Calculations on the cell's unreacted Si-H bonds (8, held in place) around the step PH3(g) → PH2* + H* (at two bonded surface atoms (bare Si and bare Si)) on otherwise hydrogen-covered silicon (110) face (supercell cross-section 1.3 nm²) with PBEsol Born charges (remark: not checked against measurements; rough, from few k-points) yield a sum of the infrared intensities of their stretching vibrations before the step, for light polarized along the surface normal of 58 km/mol.
With DLPNO-CCSD(T)/CBS//B3LYP-D4 plus ωB97M-V/SMD solvation with no outer waters and a literature proton hydration energy, we obtain for the aqueous equilibrium C2H7NO ⇌ C2H6NO⁻ + H⁺ (ligand, in any protonation state: ethanolamine) (remark: the same calculation in ωB97M-V/SMD missed its lab check; the method's mean absolute error on like measurements is 3.2 log units) a −log₁₀ Ka (T = 25 °C) of 26.2.